DFT results

compound & symmetry & case & functional & remark & result \\
\hline
H-covered GaN(0001), with one Si atom in the nearest like top site that isn't bonded to the site & - & reaction H* + H* → H2(g) (recombinative desorption) at two neighbouring top atoms (Ga-H and Ga-H), H-covered to 0.75 monolayer, 1.05 nm² periodic surface cell & r²SCAN+rVV10 & - & H-H distance at the transition state (a bond that the reaction forms) 0.81 Å; Ga-H distance at the transition state (a bond that the reaction breaks, shorter of two) 1.98 Å; Ga-H distance at the transition state (a bond that the reaction breaks, longer of two) 2.35 Å; lower bound on the transition state's imaginary frequency 215 cm-1 \\
clean (0001) surface of cobalt & - & surface Co atom (bonded to 9 Co, and to Mo of the adsorbate; 0.1 Å below the adsorbate-free surface's top heavy atom) beside the adsorbed product of the step MoO2Cl2 → MoOCl2* + O*, coverage = 1.19/nm2 & PBEsol ΔSCF on r²SCAN+rVV10 geometries & its lab check passed, but had no case like this; its calibration, in a metal, may not carry over; the product may have lower forms; about the mean of a spin-split line & core-level Co 2p3/2 binding energy (from the Fermi level, calibrated to one measured line) 778.67 eV \\
amorphous indium gallium zinc oxide (In:Ga:Zn = 1:3:6 in atomic ratio) with interstitial hydrogen & - & average over samples & HISS & a learned potential made the glass; not checked against measurements; some of its traps are shallow in r2SCAN, and may ionise in a larger cell & transition level below conduction band (+1/-1, between each charge's most stable site) -0.04 eV \\
gas-phase dissociation SnH3(OiPr) → SnH2(OiPr) + H & - & - & B2GP-PLYP-D3(BJ)//ωB97X-D3(BJ) & not checked against measurements & bond dissociation energy at 0 K 3.04 eV \\
isolated Mo(ads) at step B (triangular microfacet) of Ru(0001) & - & - & transition-state theory on PBEsol & the same calculation in r2SCAN+rVV10 missed its lab check on barriers; the prefactor is assumed, and may be tenfold off & rate per path of descending the step by exchange (25 °C) 2200 s⁻¹; rate per path of descending the step by exchange (100 °C) 150000 s⁻¹; rate per path of descending the step by exchange (250 °C) 1.9e+07 s⁻¹; rate per path of descending the step by exchange (400 °C) 2.8e+08 s⁻¹ \\
amorphous ternary oxide containing indium and zinc in a mole ratio of 1 to 1 & - & H on metal at interstitial H (charge -1) & DFT (r2SCAN) & such values missed their lab check, which had only other elements; a learned potential made the glass; some sites may ionize in a larger cell; some sites include a lasting rearrangement of the glass; most sites probably have a lower form & size of the quadrupole coupling C_Q of ²H (mean over 16 sites) 0.057 MHz; size of the quadrupole coupling C_Q of ²H (lowest of 16 sites) 0.030 MHz; size of the quadrupole coupling C_Q of ²H (highest of 16 sites) 0.094 MHz; scatter (1σ) of the size of the quadrupole coupling C_Q of ²H (over 16 sites) 0.017 MHz; size of the quadrupole coupling C_Q of ²H (mean over the 3 sites where it's bonded to 2 In) 0.049 MHz; size of the quadrupole coupling C_Q of ²H (mean over the 6 sites where it's bonded to 1 In and 1 Zn) 0.070 MHz \\
bare α-Al2O3(0001) & - & reacted SiBr4 (split into Br3Si (on Al and O) and Br (on Al)), coverage 0.73 per nm² & r²SCAN on r²SCAN+rVV10 geometries & other products may be lower & shift of the vacuum level by the adsorbate (relative to the adsorbate-free surface) 0.71 eV \\
MoCl$_{5}$* + B* → MoCl$_{4}$* + BCl* on Mo(321) & - & - & rev-vdW-DF2 & the barrier may be far too high, as the path may not begin at the reactant's lowest pose; further bonds break past the saddle & Mo-Cl distance in the transition state (breaking bond) 2.60 Å; Cl-B distance in the transition state (forming bond) 2.25 Å; magnitude of the transition state's imaginary frequency (rigid slab) 46 cm-1; net Bader charge on the adsorbate in the transition state -2.17 e; zero-point correction to the forward barrier -0.01 eV \\
short-circuited metal-ferroelectric-metal capacitor of P4mm PbZr$_{0.5}$Ti$_{0.5}$O$_{3}$(001) with SrO-terminated SrNbO$_{3}$(001) as the metal & - & 17 cation planes thick, ending in (Zr,Ti)O2, ordered alloy, cubic perovskite SrNbO3 strained to fit the film, abrupt single-domain model & r²SCAN+rVV10 & not checked against measurements; carriers spilled into the film in r2SCAN+rVV10, so barriers and fields reflect a pinned band edge, not the interface & out-of-plane polarization in the film's middle as a share of the bulk's 91 % \\
clean m-HfO$_{2}$(-111) & - & C atom (bonded to H and 2 C) of intact adsorbed hexafluoroacetylacetone (enol), coverage = 0.76/nm2 & r²SCAN ΔSCF on r²SCAN+rVV10 geometries & not checked against measurements; at best metastable, as a reacted form is lower & core-level C 1s binding-energy shift (relative to C bonded to H and 2 C in gaseous Hhfac) -2.08 eV; initial-state part of the C 1s shift (relative to C bonded to H and 2 C in gaseous Hhfac) -0.67 eV; final-state (screening) part of the C 1s shift (relative to C bonded to H and 2 C in gaseous Hhfac) -1.41 eV \\
Ni1 Si2 & Fm-3m & randomly placed Si atoms on Ni sites, 17% of Ni sites, equivalent to 5.8 per 100 total lattice sites & r²SCAN on PBEsol geometries & a cell changed shape, which a film might not allow & density of states at the Fermi level 0.28 states/(eV atom) \\
anatase TiO2 with 1 Pb for Ti and 1 O vacancy in 16 formula units & - & lowest arrangement found, stress-free, space group Pm, the ideal anatase cell's axes a ≤ b, single domain at 0 K and fixed strain & DFT-PBEsol & the same calculation in r2SCAN+rVV10 missed its lab check; the cell is polar, so this may be a frozen ferroelectric's response & permittivity between fields of ±1 MV/cm (along b) 77.1; polarization induced by 1 MV/cm (along b) 6.74 μC/cm²; energy density stored at 1 MV/cm (along b) 2.69 J/cm³ \\